First-principles data

Task: estimate the PBEsol result for V3NbCN3 (P3m1).
Answer: elastic stiffness constant C44 209.4 GPa, ν (Hill average) 0.233, v_L (polycrystal) 9.514 km/s, shear sound speed (polycrystalline) 5.612 km/s and Debye temperature Θ_D from the average sound velocity 886.5 K

Task: estimate the PET-OMAD-S (machine-learned potential) result for AlInZnSe4 (I-4).
Answer: elastic stiffness constant C44 30.46 GPa, largest normal-mode wavenumber at the simulation cell's Brillouin-zone center 357.9 cm-1, ν (Hill average) 0.258, v_L (polycrystal) 3.622 km/s, shear sound speed (polycrystalline) 2.068 km/s and Debye temperature Θ_D from the average sound velocity 233.3 K

Q: What does MACE-MPA-0+D3(BJ) (machine-learned potential) give for LiScSe2 (P-3m1)?
A: The elastic stiffness constant C44 is 33.55 GPa, the ν (Hill average) is 0.205, the v_L (polycrystal) is 4.846 km/s, the shear sound speed (polycrystalline) is 2.952 km/s and the Debye temperature Θ_D from the average sound velocity is 359.4 K.

Task: estimate the PET-OMat-S (machine-learned potential) result for ordered Sc0.25In0.25Al0.5N (P-4m2).
Answer: elastic stiffness constant C44 85.15 GPa, ν (Hill average) 0.307, v_L (polycrystal) 7.535 km/s, shear sound speed (polycrystalline) 3.976 km/s and Debye temperature Θ_D from the average sound velocity 565.1 K

Q: What does PET-MAD-S 1.6 (machine-learned potential) give for CdMg3SeTe3 (P3m1)?
A: The elastic stiffness constant C44 is 8.67 GPa, the ν (Hill average) is 0.369, the v_L (polycrystal) is 3.564 km/s, the shear sound speed (polycrystalline) is 1.625 km/s and the Debye temperature Θ_D from the average sound velocity is 171.4 K.

Task: estimate the PET-MAD-S 1.6 (machine-learned potential) result for MgZn6Y2 (P-3m1).
Answer: elastic stiffness constant C44 34.11 GPa, ν (Hill average) 0.351, v_L (polycrystal) 4.023 km/s, shear sound speed (polycrystalline) 1.927 km/s and Debye temperature Θ_D from the average sound velocity 243.2 K

Task: estimate the MACE-MPA-0 (machine-learned potential) result for Al2BaAs2 (R-3m).
Answer: elastic stiffness constant C44 40.03 GPa, ν (Hill average) 0.257, v_L (polycrystal) 4.705 km/s, shear sound speed (polycrystalline) 2.690 km/s and Debye temperature Θ_D from the average sound velocity 297.8 K

Task: estimate the MACE-MPA-0+D3(BJ) (machine-learned potential) result for Ga2Zn2O5 (R3m).
Answer: elastic stiffness constant C44 49.68 GPa, ν (Hill average) 0.368, v_L (polycrystal) 6.282 km/s, shear sound speed (polycrystalline) 2.872 km/s and Debye temperature Θ_D from the average sound velocity 430.6 K

Q: What does SevenNet-l3i5 (machine-learned potential) give for RhBaSiO6 (P312)?
A: The elastic stiffness constant C44 is 35.39 GPa, the ν (Hill average) is 0.343, the v_L (polycrystal) is 5.532 km/s, the shear sound speed (polycrystalline) is 2.708 km/s and the Debye temperature Θ_D from the average sound velocity is 374.4 K.

Task: estimate the PET-OMAD-S (machine-learned potential) result for CdLi2SiSe4 (I-42m).
Answer: elastic stiffness constant C44 15.70 GPa, ν (Hill average) 0.322, v_L (polycrystal) 3.685 km/s, shear sound speed (polycrystalline) 1.887 km/s and Debye temperature Θ_D from the average sound velocity 220.0 K

Q: What does SevenNet-l3i5 (machine-learned potential) give for WCrV (I4mm)?
A: The elastic stiffness constant C44 is 44.87 GPa, the ν (Hill average) is 0.401, the v_L (polycrystal) is 4.965 km/s, the shear sound speed (polycrystalline) is 2.016 km/s and the Debye temperature Θ_D from the average sound velocity is 284.6 K.

Task: estimate the SevenNet-l3i5 (machine-learned potential) result for K6O2Te (P-31m).
Answer: elastic stiffness constant C44 9.07 GPa, ν (Hill average) 0.327, v_L (polycrystal) 4.071 km/s, shear sound speed (polycrystalline) 2.064 km/s and Debye temperature Θ_D from the average sound velocity 214.6 K